Calculated properties

formula & theory & shortest bond from adsorbate Cl to surface Rh [Å] & Cl-H bond length within the adsorbate [Å] \\
\hline
HCl adsorbate on Rh(111) & rev-vdW-DF2 & 2.55 & 1.31 \\